According to PW6B95-D3(BJ)//ωB97X-D3(BJ), the prereaction complex for the ligand exchange BHBr2(g) + AlH3(g) → BH2Br(g) + AlH2Br(g) (singlet) (remark: not checked against measurements) has an enthalpy minus the summed enthalpies of the isolated reactants, all at 298 K of -99.4 kJ/mol. According to r2SCAN-D4//ωB97X-D3(BJ), the product complex of the gas-phase ligand exchange HfH3(CH3O) + SiH4 → HfH4 + SiH3OCH3 (singlet) (remark: not checked against measurements) has an enthalpy minus the summed enthalpies of the isolated reactants, all at 298 K of 59.6 kJ/mol. According to PW6B95-D3(BJ)//ωB97X-D3(BJ), the prereaction complex for the ligand exchange MoH2(O)Cl2(g) + BH3(g) → MoH3(O)Cl(g) + BH2Cl(g) (singlet) (remark: not checked against measurements) has an enthalpy minus the summed enthalpies of the isolated reactants, all at 298 K of -72.5 kJ/mol. According to PBE0-D3(BJ)//ωB97X-D3(BJ), the reactant complex of the gas-phase protolysis Sc(MeCp)3 + N2H4 → Sc(NH2NH)(MeCp)2 + MeCpH (singlet; MeCpH: 1-methylcyclopentadiene) (remark: not checked against measurements) has an enthalpy minus the summed enthalpies of the isolated reactants, all at 298 K of -64.2 kJ/mol. According to PBE0-D3(BJ)//ωB97X-D3(BJ), the RC of the gas-phase abstraction step Cl + Sb(N(CH3)2)3 → HCl + Sb(CH3NCH2)(N(CH3)2)2 (doublet) (remark: not checked against measurements) has an enthalpy minus the summed enthalpies of the isolated reactants, all at 298 K of -172.4 kJ/mol. At the ωB97M-V//ωB97X-D3(BJ) level, the product complex of the gas-phase ligand exchange Cu(acac)2 + Al(CH3)3 → Cu(acac)(CH3) + Al(acac)(CH3)2 (doublet; acac: acetylacetonate) (remark: not checked against measurements) shows an enthalpy minus the summed enthalpies of the isolated reactants, all at 298 K of -148.0 kJ/mol. According to r2SCAN-D4//ωB97X-D3(BJ), an intermediate of the gas-phase silylation Pt(acac)2 + SiHCl3 → Pt(SiCl3)(acac) + Hacac (singlet, whose only reacting bonds are the old Pt-O and the new Pt-Si; Hacac: acetylacetone (enol), acac: acetylacetonate) (remark: not checked against measurements) has an enthalpy minus the summed enthalpies of the isolated reactants, all at 298 K of -79.8 kJ/mol. According to r2SCAN-D4//ωB97X-D3(BJ), an intermediate of the gas-phase ligand exchange MoOCl3 + Al(C2H5)3 → MoO(C2H5)Cl2 + Al(C2H5)2Cl (doublet, with both the old and the new bonds, off the path) (remark: not checked against measurements) has an enthalpy minus the summed enthalpies of the isolated reactants, all at 298 K of -107.0 kJ/mol. According to r2SCAN-D4//ωB97X-D3(BJ), the reactant complex of the gas-phase ligand exchange InF3 + Ga(CH3)3 → In(CH3)F2 + Ga(CH3)2F (singlet) (remark: not checked against measurements) has an enthalpy minus the summed enthalpies of the isolated reactants, all at 298 K of -68.8 kJ/mol. At the r2SCAN-D4//ωB97X-D3(BJ) level, the reactant complex of the gas-phase ligand exchange WH3Cl2 + AlH3 → WH4Cl + AlH2Cl (doublet) (remark: not checked against measurements; strong spin-orbit coupling is left out) shows an enthalpy minus the summed enthalpies of the isolated reactants, all at 298 K of -149.3 kJ/mol. At the ωB97M-V//ωB97X-D3(BJ) level, the reactant-side complex (gas-phase protolysis, Ti(OH)F3 + H2O → Ti(OH)2F2 + HF) (singlet) (remark: not checked against measurements) shows an enthalpy minus the summed enthalpies of the isolated reactants, all at 298 K of -43.9 kJ/mol. At the r2SCAN-D4//ωB97X-D3(BJ) level, the reactant complex of the gas-phase abstraction Rh(MeCp)(chd) + H → Rh(cyclo[CH2CHCHCHCHCH])(MeCp) + H2 (doublet; chd: 1,3-cyclohexadiene) (remark: not checked against measurements) shows an enthalpy minus the summed enthalpies of the isolated reactants, all at 298 K of -119.0 kJ/mol.